Calculations on CoCu2Se2SiTe2 (C2, no. 5) with PET-OMat-S (machine-learned potential) (remark: not the ground state; without LO-TO splitting) yield a top zone-centre optical mode of 341 cm^-1.
With r²SCAN, we obtain for CGe2Sn3 (I-4m2, no. 119) (-2% uniaxial deformation along [001]) (remark: without LO-TO splitting) a top zone-centre optical mode of 443 cm^-1.
Calculations on AgPd5V2 (I4/mmm, no. 139) with r²SCAN (remark: not the ground state; without LO-TO splitting) yield a top zone-centre optical mode of 239 cm^-1.
Calculations on GaPO4 (C2221) with r²SCAN (remark: without LO-TO splitting) yield a top zone-centre optical mode of 1182 cm^-1.
Calculations on PdTi5 (Cmmm, no. 65) (under uniaxial strain of +3% in the [100] direction, other dimensions fixed) with MACE-MPA-0 (machine-learned potential) (remark: without LO-TO splitting) yield a top zone-centre optical mode of 201 cm^-1.
Calculations on BiOS2Sb (P4/nmm, no. 129) (-1.5% equibiaxial strain in (001)) with rVV10 (remark: without LO-TO splitting) yield a top zone-centre optical mode of 469 cm^-1.
Calculations on Al2Pd4ScTi (P4/mmm, no. 123) with r²SCAN (remark: without LO-TO splitting) yield a top zone-centre optical mode of 315 cm^-1.
Calculations on InLa2Zn (Pmm2, no. 25) with HSE06 (remark: without LO-TO splitting) yield a top zone-centre optical mode of 146 cm^-1.
With HISS, we obtain for BCa2Co2Si (Immm, no. 71) (remark: without LO-TO splitting) a top zone-centre optical mode of 819 cm^-1.
Calculations on L12 Fe3Ga ([001]–[110] shear strain: +1.5%) with PBEsol (remark: without LO-TO splitting) yield a top zone-centre optical mode of 302 cm^-1.
Calculations on ordered LiMg0.5Zn0.5N (R3m, no. 160) with r²SCAN (remark: without LO-TO splitting) yield a top zone-centre optical mode of 567 cm^-1.
Calculations on In2PdRh (Fm-3m, no. 225) with LDA (remark: without LO-TO splitting) yield a top zone-centre optical mode of 166 cm^-1.